First-principles data

compound, space group, system, functional, remark, result
Ba2CaMnO6, "Fm-3m, #225", -, optB88-vdW, -, density of states within about 0.4 eV of the Fermi level 0.589 states/eV per atom; spin polarisation near the Fermi level 59.92 %; largest spin moment on one atom 1.100 μB
LaYAu4, P4/mmm, -, mTASK, -, density of states within about 0.2 eV of the Fermi level 0.381 states/eV per atom
SiS2, -, "(010) film, about 12 Å thick, with O for the outermost S", r2SCAN, -, ionization potential 7.2 eV
TiCuAl, "P-6m2, #187", "(11-20)-oriented surface, d_slab = 6.3 Å", PBEsol, -, density of states within about 0.2 eV of the Fermi level 1.042 states/eV per atom
CaLaAgSe3, "P2_1/m, #11", "(001)-oriented surface, d_slab = 17.9 Å", r2SCAN+SOC, doubtful: it includes the strain energy of another functional's geometry, surface energy 0.4 J/m²
Y3Rh2AuIn3, "P31m, #157", "neutral In_Rh center, pure-element reservoirs, 27-atom supercell", PET-OMAD-S (machine-learned potential), -, defect formation energy 0.5 eV
Y3Pt2Au3, "P31m, #157", "Lu_Y center, on 1 of 9 sublattice sites", HISS, -, density of states within about 0.4 eV of the Fermi level 0.443 states/eV per atom
Zr4SnC2Se, "P-6m2, #187", -, PBEsol, doubtful, density of states within about 0.4 eV of the Fermi level 0.281 states/eV per atom
MgTaOs2, "P4/mmm, #123", -, PET-MAD-S 1.6 (machine-learned potential), -, volume 16 Å³ per atom
Ta3TiC4, "R-3m, #166", "(11-20)-oriented surface, d_slab = 4.7 Å", HSE06, doubtful: it includes the strain energy of another functional's geometry, surface energy 3.9 J/m²
Ni2AgCuAl6, P3m1, "(11-20) surface, 4.1 Å film", r2SCAN, -, density of states within about 0.2 eV of the Fermi level 0.534 states/eV per atom
Zr8N3O2, C2/m, "(110) surface, 11.0 Å film", PBEsol, -, work function 3.1 eV
YPdAl5, P4/mmm, "neutral Pd-on-Al antisite (12-fold site), 28-atom cell, from the pure elements", LDA, doubtful: it includes the strain energy of another functional's geometry, defect formation energy -1.3 eV
CrB-type zirconium monosilicide, -, "(100)-oriented surface, d_slab = 7.5 Å", r2SCAN+D3(BJ)-ATM, -, work function 4.0 eV
Pd6Ge2Sb, P31m, "Al substituting for Sb, 1 in 6", BEEF-vdW, doubtful: it includes the strain energy of another functional's geometry, substitution energy -1.3 eV
Sr2MgZn, "Fm-3m, #225", "Ag_Mg center, on 1 of 8 sublattice sites", r2SCAN, -, density of states within about 0.4 eV of the Fermi level 0.770 states/eV per atom